| Compound | System | Functional | Remark | Result |
|---|---|---|---|---|
| amorphous In-Zn oxide (In:Zn = 5:1) | In atom (bonded to 5 O; 3.64 Å from the defect) at interstitial H (charge +1; as a hydroxyl; nearest metals In at 2.6 Å, In at 2.7 Å, In at 2.9 Å, In at 3.0 Å and In at 3.2 Å) | DFT-r2SCAN | such values missed their lab check, which had only other elements; a learned potential made the glass | quadrupole coupling C_Q of ¹¹⁵In -192 MHz; field-gradient asymmetry η 0.84 |
| reduced-density amorphous InGaZnO4 (ρ = 5.53 g cm⁻³) | In atom (bonded to 6 O; 2.59 Å from the defect) at an O vacancy (charge +2; the missing O was bonded to 2 In, 1 Ga and 1 Zn; nearest metals Zn at 2.2 Å, In at 2.5 Å, In at 2.6 Å, Ga at 3.0 Å and Ga at 3.3 Å) | LAK on r2SCAN geometries | such values missed their lab check, which had only other elements; a learned potential made the glass; includes a lasting rearrangement of the glass | quadrupole coupling C_Q of ¹¹⁵In -253 MHz |
| amorphous In-Ga-O with In:Ga = 3:1 | In atom (bonded to 5 O; 2.32 Å from the defect) at an O vacancy (charge +2; the missing O was bonded to 4 In; nearest metals In at 2.0 Å, In at 2.2 Å, In at 2.3 Å, In at 3.0 Å and Ga at 3.2 Å) | HSE06 on r2SCAN geometries | such values missed their lab check, which had only other elements; a learned potential made the glass | quadrupole coupling C_Q of ¹¹⁵In 171 MHz |
| amorphous 1:1:2 indium-gallium-zinc oxide | In atom (with a share of the trapped electrons; neighbours O at 2.19, 2.19, 2.19 and 2.37 Å; nearest metal In at 2.86 Å; 2.92 Å from the defect) at an O vacancy holding one H (charge -1; as H on metal; the missing O was bonded to 1 In and 2 Zn; nearest metals Zn at 1.9 Å, Zn at 2.3 Å, Zn at 2.9 Å, In at 2.9 Å and Zn at 3.3 Å) | DFT-r2SCAN | such values missed their lab check, which had only other elements; a learned potential made the glass; it may ionize in a larger cell; metals trap two of the electrons, and in HSE06 such forms are almost never as stable as charge +1; includes a lasting rearrangement of the glass | quadrupole coupling C_Q of ¹¹⁵In 320 MHz; field-gradient asymmetry η 0.34 |
| amorphous 3:1:1 indium-gallium-zinc oxide | In atom (bonded to 5 O at 2.06 to 2.38 Å), non-defective cell, melt-quench realization 1 | r2SCAN with semicore states | such values missed their lab check, which had only other elements; a learned potential made the glass | quadrupole coupling C_Q of ¹¹⁵In 235 MHz |
| amorphous 10:1:1 indium-gallium-zinc oxide | In atom (bonded to 5 O; 2.64 Å from the defect) at an O vacancy (charge +2; the missing O was bonded to 4 In; nearest metals In at 2.2 Å, In at 2.5 Å, In at 2.6 Å, In at 2.6 Å and In at 3.7 Å) | DFT-r2SCAN | such values missed their lab check, which had only other elements; a learned potential made the glass; the sign means little, as η is near 1 | quadrupole coupling C_Q of ¹¹⁵In -241 MHz; field-gradient asymmetry η 0.93 |
| amorphous 5:1:3 indium-gallium-zinc oxide | In atom (bonded to 5 O; 2.73 Å from the defect) at interstitial H (charge +1; as a hydroxyl; nearest metals In at 2.6 Å, Zn at 2.6 Å, In at 2.6 Å, In at 2.6 Å and In at 2.7 Å) | DFT-r2SCAN | such values missed their lab check, which had only other elements; a learned potential made the glass | quadrupole coupling C_Q of ¹¹⁵In 202 MHz; field-gradient asymmetry η 0.82 |
| amorphous 1:2:1 indium-gallium-zinc oxide | In atom (bonded to 5 O; 3.45 Å from the defect) at an O vacancy holding two H (charge 0; as two H on metals; the missing O was bonded to 1 In, 2 Ga and 1 Zn; nearest metals Zn at 1.9 Å, Ga at 2.0 Å, In at 2.2 Å, Ga at 3.0 Å and Ga at 3.2 Å) | LAK on r2SCAN geometries | such values missed their lab check, which had only other elements; a learned potential made the glass; includes a lasting rearrangement of the glass; the sign means little, as η is near 1 | quadrupole coupling C_Q of ¹¹⁵In -286 MHz |
| amorphous 1:3:6 indium-gallium-zinc oxide | In atom (with a share of the trapped electrons; neighbours O at 2.07, 2.14 and 2.23 Å; nearest metal Zn at 2.59 Å; 2.91 Å from the defect) at interstitial H (charge -1; as a hydroxyl; nearest metals Zn at 2.4 Å, Zn at 2.7 Å, In at 2.7 Å, In at 2.7 Å and In at 2.8 Å) | HSE06 on r2SCAN geometries | such values missed their lab check, which had only other elements; a learned potential made the glass; metals trap two of the electrons, and in HSE06 such forms are almost never as stable as charge +1; includes a lasting rearrangement of the glass | quadrupole coupling C_Q of ¹¹⁵In 318 MHz; field-gradient asymmetry η 0.77 |
| amorphous 2:1:1 indium-gallium-zinc oxide | In atom (bonded to 6 O; 3.92 Å from the defect) at an O vacancy holding one H (charge +1; as H on metal; the missing O was bonded to 3 In and 1 Ga; nearest metals In at 2.0 Å, Ga at 2.0 Å, In at 2.7 Å, In at 3.3 Å and Ga at 3.6 Å) | LAK on r2SCAN geometries | such values missed their lab check, which had only other elements; a learned potential made the glass | quadrupole coupling C_Q of ¹¹⁵In 202 MHz |
| amorphous In-Ga-Zn oxide (In:Ga:Zn = 3:1:2) | In atom (bonded to 6 O; 2.43 Å from the defect) at interstitial H (charge -1; as a hydroxyl; nearest metals In at 2.3 Å, In at 2.4 Å, In at 2.4 Å, In at 2.8 Å and In at 2.9 Å) | HSE06 on r2SCAN geometries | such values missed their lab check, which had only other elements; a learned potential made the glass; it may ionize in a larger cell; metals trap two of the electrons, and in HSE06 such forms are almost never as stable as charge +1 | quadrupole coupling C_Q of ¹¹⁵In -232 MHz |
| amorphous 1:3:2 indium-gallium-zinc oxide | In atom (bonded to 5 O; 3.22 Å from the defect) at interstitial H (charge -1; as H on metal; nearest metals Zn at 1.7 Å, In at 1.8 Å, Ga at 2.8 Å, In at 3.2 Å and Zn at 3.2 Å) | LAK on r2SCAN geometries | such values missed their lab check, which had only other elements; a learned potential made the glass; the structure isn't a minimum in HSE06; usually not the lowest form at this charge | quadrupole coupling C_Q of ¹¹⁵In 376 MHz |
| amorphous In2O3 | In atom (bonded to 6 O; to 5 O without the defect; 3.59 Å from the defect) at an O vacancy (charge 0; the missing O was bonded to 4 In; nearest metals In at 1.6 Å, In at 1.8 Å, In at 2.2 Å, In at 2.5 Å and In at 3.6 Å) | DFT-r2SCAN | such values missed their lab check, which had only other elements; a learned potential made the glass | quadrupole coupling C_Q of ¹¹⁵In 125 MHz; field-gradient asymmetry η 0.50 |
| amorphous In-Ga-Zn oxide (In:Ga:Zn = 5:1:6) | In atom (bonded to 6 O at 2.13 to 2.23 Å), defect-free, quenched sample 2 | r2SCAN with semicore states | such values missed their lab check, which had only other elements; a learned potential made the glass | quadrupole coupling C_Q of ¹¹⁵In -121 MHz |
| amorphous 2:1:2 indium-gallium-zinc oxide | In atom (bonded to 5 O; 3.79 Å from the defect) at interstitial H (charge -1; as a hydroxyl; nearest metals In at 2.6 Å, In at 2.6 Å, Zn at 2.7 Å, Zn at 2.8 Å and Zn at 3.0 Å) | HSE06 on r2SCAN geometries | such values missed their lab check, which had only other elements; a learned potential made the glass; it may ionize in a larger cell; metals trap two of the electrons, and in HSE06 such forms are almost never as stable as charge +1; includes a lasting rearrangement of the glass; the sign means little, as η is near 1 | quadrupole coupling C_Q of ¹¹⁵In -219 MHz |
| amorphous 2:2:1 indium-gallium-zinc oxide | In atom (bonded to 5 O at 2.07 to 2.27 Å), non-defective cell, melt-quench realization 6 | HSE06 on r2SCAN geometries | such values missed their lab check, which had only other elements; a learned potential made the glass | quadrupole coupling C_Q of ¹¹⁵In -176 MHz |
| amorphous In-Zn-O with In:Zn = 2:1 | In atom (bonded to 6 O at 2.11 to 2.55 Å), non-defective cell, melt-quench realization 2 | LAK on r2SCAN geometries | such values missed their lab check, which had only other elements; a learned potential made the glass; the sign means little, as η is near 1 | quadrupole coupling C_Q of ¹¹⁵In 205 MHz |
| amorphous In-Ga-Zn oxide (In:Ga:Zn = 4:2:3) | In atom (bonded to 6 O; 3.69 Å from the defect) at an O vacancy (charge +2; the missing O was bonded to 1 In, 1 Ga and 1 Zn; nearest metals Zn at 2.0 Å, Ga at 2.5 Å, In at 2.5 Å, Zn at 3.2 Å and Ga at 3.6 Å) | DFT-r2SCAN | such values missed their lab check, which had only other elements; a learned potential made the glass | quadrupole coupling C_Q of ¹¹⁵In 222 MHz; field-gradient asymmetry η 0.62 |
| amorphous In-Ga-O with In:Ga = 1:1 | In atom (bonded to 5 O; 2.71 Å from the defect) at interstitial H (charge -1; as a hydroxyl; nearest metals Ga at 2.3 Å, In at 2.5 Å, In at 2.7 Å, In at 2.7 Å and In at 2.9 Å) | LAK on r2SCAN geometries | such values missed their lab check, which had only other elements; a learned potential made the glass; metals trap two of the electrons, and in HSE06 such forms are almost never as stable as charge +1 | quadrupole coupling C_Q of ¹¹⁵In -191 MHz |
| amorphous In-Ga-Zn oxide (In:Ga:Zn = 2:3:1) | In atom (bonded to 5 O and 1 H; to 6 O without the defect; 1.94 Å from the defect) at an O vacancy holding one H (charge +1; as H on metal; the missing O was bonded to 1 In and 2 Ga; nearest metals Ga at 2.0 Å, In at 2.0 Å, Ga at 2.4 Å, Ga at 3.5 Å and Zn at 3.5 Å) | DFT-r2SCAN | such values missed their lab check, which had only other elements; a learned potential made the glass | quadrupole coupling C_Q of ¹¹⁵In 196 MHz; field-gradient asymmetry η 0.48 |
| amorphous 4:1:1 indium-gallium-zinc oxide | In atom (bonded to 6 O at 2.13 to 2.26 Å), non-defective cell, melt-quench realization 1 | LAK on r2SCAN geometries | such values missed their lab check, which had only other elements; a learned potential made the glass | quadrupole coupling C_Q of ¹¹⁵In -163 MHz |
| amorphous 2:1:3 indium-gallium-zinc oxide | In atom (bonded to 6 O; 3.78 Å from the defect) at interstitial H (charge -1; as a hydroxyl; nearest metals In at 2.5 Å, Zn at 2.7 Å, In at 2.8 Å, In at 2.8 Å and In at 3.1 Å) | DFT-r2SCAN | such values missed their lab check, which had only other elements; a learned potential made the glass; it may ionize in a larger cell; metals trap two of the electrons, and in HSE06 such forms are almost never as stable as charge +1; includes a lasting rearrangement of the glass | quadrupole coupling C_Q of ¹¹⁵In -175 MHz; field-gradient asymmetry η 0.80 |
| amorphous In-Zn-O with In:Zn = 1:2 | In atom (bonded to 5 O; to 6 O without the defect; 3.66 Å from the defect) at an O vacancy holding two H (charge +2; as one H on metal and a hydroxyl; the missing O was bonded to 2 In and 2 Zn; nearest metals Zn at 1.9 Å, In at 2.0 Å, In at 2.3 Å, Zn at 3.0 Å and Zn at 3.5 Å) | HSE06 on r2SCAN geometries | such values missed their lab check, which had only other elements; a learned potential made the glass | quadrupole coupling C_Q of ¹¹⁵In 373 MHz |
| amorphous 1:1:4 indium-gallium-zinc oxide | In atom (neighbours O at 2.11, 2.14, 2.20 and 2.28 Å; H at 1.80 Å; nearest metal Zn at 3.19 Å; 1.76 Å from the defect) at an O vacancy holding one H (charge +1; as H on metal; the missing O was bonded to 1 In, 1 Ga and 1 Zn; nearest metals In at 1.8 Å, Zn at 2.5 Å, Ga at 2.6 Å, In at 3.2 Å and Zn at 3.4 Å) | DFT-r2SCAN | such values missed their lab check, which had only other elements; a learned potential made the glass | quadrupole coupling C_Q of ¹¹⁵In -222 MHz; field-gradient asymmetry η 0.49 |